{"compound": "ferroelectric Pca2_1 Hf0.5Zr0.5O2(001) film sandwiched between Ti-terminated TiN(111) electrodes under short-circuit conditions", "system": "8 cation planes thick, ordered alloy, rock-salt TiN strained to fit the film, abrupt single-domain model, polarization counted from cubic fluorite, with 1/6 O added for each outermost cation at its top interface, polarized toward the top interface, at the interface that the polarization points away from", "method": "r2SCAN+rVV10", "remark": "not checked against measurements", "areal number density of film Hf to electrode Ti contacts [per nm²]": 13.9, "shortest contact distance between film Hf and electrode Ti atoms [Å]": 2.94, "avg. contact length, film Hf to electrode Ti [Å]": 3.46}